low-density amorphous InGaZnO₄ (5.24 g/cm³), In atom (neighbours O at 2.09, 2.09, 2.15, 2.15 and 2.25 Å; nearest metal Ga at 2.88 Å; 4.61 Å from the defect) at an O vacancy holding one H (charge 0; as H on metal; the missing O was bonded to 2 In and 2 Zn; nearest metals Zn at 1.8 Å, Zn at 2.0 Å, Ga at 3.3 Å, In at 3.3 Å and In at 3.4 Å) / LAK on r2SCAN geometries (remark: a learned potential made the glass; it may ionize in a larger cell; this form is never the stable one in HSE06) / spin-up minus spin-down s-electron count in the atomic PAW sphere 0.002 electrons / n_p↑ − n_p↓ within the atomic PAW sphere -0.002 electrons / n_d↑ − n_d↓ in the atom's PAW sphere 0.002 electrons